Calculated properties

ClF₆PRb₂ (space group #12) | HSE | calculated direct gap Eg^dir: 6.46 eV | calculated band-gap energy (incl. SOC): 6.36 eV
TlSbO3 (space group P6322) | HSE | calculated direct gap Eg^dir: 3.26 eV | calculated band-gap energy (incl. SOC): 3.15 eV | calculated Eg^dir (with SOC): 3.21 eV
Cl₁₂La₇Os (space group #148) | HSE | calculated direct gap Eg^dir: 0.31 eV
Cs₃CmSb₂O₆ (space group #164) | r²SCAN | calculated direct gap Eg^dir: 2.86 eV
LiMo₂O₆Ta (space group #146) | HSE | calculated direct gap Eg^dir: 2.77 eV
F₆K₂Pd (space group #164) | GW (G0W0@r2SCAN) | calculated direct gap Eg^dir: 6.26 eV | quasiparticle weight at the valence band maximum: 0.77 | quasiparticle renormalization factor Z at the CBM: 0.79 | calculated band-gap energy (incl. SOC): 6.22 eV | calculated Eg^dir (with SOC): 6.24 eV
Fe(SO4)2 (space group C2/m) | HSE | calculated direct gap Eg^dir: 1.71 eV
BaNNb₃O₇ (space group #8) | HSE | calculated direct gap Eg^dir: 2.17 eV | calculated band-gap energy (incl. SOC): 2.16 eV
Ba₂Cu₂La₂O₁₁Ti₂ (space group #123) | HSE | calculated direct gap Eg^dir: 3.28 eV
IO₆Sr₂ (space group #128) | HSE | calculated direct gap Eg^dir: 0.70 eV
ordered Cs₁.₅Na₀.₅Te (space group #72) | HSE | calculated direct gap Eg^dir: 2.71 eV | calculated band-gap energy (incl. SOC): 2.49 eV | calculated Eg^dir (with SOC): 2.54 eV
EuPS₃ (space group #14) | HSE | calculated direct gap Eg^dir: 2.77 eV
SrReN3 (space group C2/c) | HSE | calculated direct gap Eg^dir: 3.08 eV | calculated band-gap energy (incl. SOC): 2.96 eV | calculated Eg^dir (with SOC): 3.03 eV
Ni2WSe4 (space group I-42m) | HSE | calculated direct gap Eg^dir: 1.76 eV
CsNaO₃Sn (space group #63) | HSE | calculated direct gap Eg^dir: 3.54 eV | calculated band-gap energy (incl. SOC): 3.48 eV | calculated Eg^dir (with SOC): 3.48 eV
B₂Mg₃O₈Ti (space group #26) | HSE | calculated direct gap Eg^dir: 4.17 eV | calculated band-gap energy (incl. SOC): 4.15 eV
β-OPPrZn | HSE (remark: 4f levels left out) | calculated direct gap Eg^dir: 1.98 eV
F₂Fr (space group #139) | HSE | calculated direct gap Eg^dir: 4.24 eV | calculated band-gap energy (incl. SOC): 4.13 eV
ordered Cs₀.₈₇₅Na₀.₁₂₅Si (space group #205) | HSE | calculated direct gap Eg^dir: 2.24 eV | calculated band-gap energy (incl. SOC): 2.14 eV
Cr₂LiO₈Y (space group #119) | HSE | calculated direct gap Eg^dir: 3.45 eV | calculated band-gap energy (incl. SOC): 3.45 eV
CaPu2B10O19 (space group C2) | HSE | calculated direct gap Eg^dir: 3.63 eV
ordered Rb₂Te₀.₅S₀.₅ (space group #123) | HSE | calculated direct gap Eg^dir: 2.70 eV | calculated band-gap energy (incl. SOC): 2.52 eV | calculated Eg^dir (with SOC): 2.52 eV
Ca3Al2N4 (space group C2/m) | HSE | calculated direct gap Eg^dir: 2.47 eV | calculated band-gap energy (incl. SOC): 2.47 eV
C₈H₂₀Ga₂O₂ (space group #2) | HSE | calculated direct gap Eg^dir: 5.97 eV | calculated band-gap energy (incl. SOC): 5.89 eV